Within HSE06 on r2SCAN geometries, an In atom (bonded to 5 O; 2.70 Å from the defect) at interstitial H (charge +1; as a hydroxyl; nearest metals In at 2.6 Å, In at 2.7 Å, In at 2.7 Å, Zn at 2.8 Å and In at 2.9 Å) in indium zinc oxide (amorphous, 2 In per 1 Zn) (remark: such values missed their lab check, which had only other elements; a learned potential made the glass; includes a lasting rearrangement of the glass) is found to have a ¹¹⁵In quadrupole coupling C_Q (eQV_zz/h) of -185 MHz. Within HSE06 on r2SCAN geometries, an In atom (bonded to 5 O and 1 H; to 5 O without the defect; 1.99 Å from the defect) at interstitial H (charge -1; as H on metal; nearest metals In at 1.9 Å, In at 2.0 Å, Zn at 2.7 Å, In at 3.2 Å and In at 3.4 Å) in indium zinc oxide (amorphous, 5 In per 1 Zn) (remark: such values missed their lab check, which had only other elements; a learned potential made the glass; usually not the lowest form at this charge) is found to have a ¹¹⁵In quadrupole coupling C_Q (eQV_zz/h) of 190 MHz.